Calculated properties

We ran rev-vdW-DF2 on the band of the O-H stretch of hydrogen-bonded OH bonded to Mo (one mode per cell) at the reacting site after the step O-MoCl3(OH)* + H2O → O-MoCl2(OH)2* + HCl (earlier: MoCl5 binds at O-H and loses Cl as HCl, then H2O replaces the grafted group's Cl with OH, releasing HCl) on α-cristobalite SiO2(101) with 4.9 single silanols per nm² (1.6 nm² cell) (remark: not checked against measurements; the product may have lower forms) and found that its infrared intensity (per cell, field normal to the surface) is 120 km/mol.